Calculations on sulfur diffusing interstitially in Ta in Im3̄m, cubic (p(H₂S) = p(H₂) = 1 bar, assuming a dilute solution and no compound formation) with r2SCAN + harmonic transition-state theory (remark: not checked against measurements; beyond the dilute limit, so only a formal value) yield a base-10 logarithm of the permeability in atoms per meter per second at 100 °C of 6.6, a base-10 logarithm of the permeability in atoms per meter per second at 400 °C of 12.4 and a base-10 logarithm of the permeability in atoms per meter per second at 800 °C of 15.2. With RPBE + harmonic transition-state theory, we obtain for S migration by the interstitial mechanism in Ni in Fm-3m (ferromagnetic, under 1 bar each of H2S and H2, as if the solution stayed dilute and no compound formed) (remark: not checked against measurements) a base-10 logarithm of the permeability in atoms per meter per second at 100 °C of -23.3, a base-10 logarithm of the permeability in atoms per meter per second at 400 °C of -3.7 and a base-10 logarithm of the permeability in atoms per meter per second at 800 °C of 5.5. With PBEsol + harmonic transition-state theory on rescaled r2SCAN geometries and vibrations, we obtain for sulfur diffusing interstitially in Ru in P6₃/mmc, hexagonal (direction of maximum diffusivity, lying in (001), in 1 bar H₂S + 1 bar H₂, extrapolated from the dilute limit ignoring compound formation) (remark: not checked against measurements; the small cell strains the interstitial, raising its energy; the small cell strains the saddle, raising its energy) a base-10 logarithm of the permeability in atoms per meter per second at 100 °C of -48.7, a base-10 logarithm of the permeability in atoms per meter per second at 400 °C of -18.2 and a base-10 logarithm of the permeability in atoms per meter per second at 800 °C of -4.0. With r2SCAN + harmonic transition-state theory, we obtain for fluorine diffusing interstitially in ZrB₂ in P6/mmm, hexagonal (direction of maximum diffusivity, lying in (001), in 1 bar HF + 1 bar H₂, extrapolated from the dilute limit ignoring compound formation) (remark: not checked against measurements) a base-10 logarithm of the permeability in atoms per meter per second at 100 °C of -73.6, a base-10 logarithm of the permeability in atoms per meter per second at 400 °C of -33.1 and a base-10 logarithm of the permeability in atoms per meter per second at 800 °C of -14.2.